## Pt(MeCp)Me3 adsorbed on bare hexagonal La2O3(0001), 0.83 intact molecules per nm²
ωB97M-V//r2SCAN+rVV10 results
remark: not checked against measurements
adsorption energy (negative if bound): -0.83 eV

## amorphous multicomponent oxide with In, Ga and Zn cations in a mole ratio of 1:1:4, In atom (neighbours O at 2.06, 2.08, 2.16, 2.22 and 2.27 Å; nearest metal Zn at 2.98 Å), melt-quench model no. 6, without defects
r2SCAN results
remark: not checked against measurements; a learned potential made the glass
initial-state In 1s core-level shift (CLS) from the mean In binding energy in the defect-free film: -0.08 eV

## cyclo[C(CC)CHCHCHCH] adsorbed on Mo (110) pre-dosed with 10.7 O per nm², in-plane cell area 1.12 nm²
rev-vdW-DF2 results
remark: the layer rearranges into a higher form than its reference, and a lower one may exist; the layer has a lower arrangement that the search missed
shortest adsorbate-to-substrate C–Mo bond distance: 2.09 Å
longest intra-adsorbate C-C bond length: 1.46 Å

## monoclinic ZrO2 (P21/c, No. 14), nearest-neighbor Ge_Zr–Ga_Zr pair, charge 0, spin 1/2, about C1 symmetry, nucleus: Zr with 7 O at 2.04 to 2.37 Å, 4.83 Å from the atom with the most spin
DD-PBE0 on HSE06 geometries results
remark: a lower, rearranged state exists; the isotropic part lacks core polarization
Zr-91 spin-dipolar hyperfine constant A_dip (A∥ = A_iso + 2A_dip): -0.21 MHz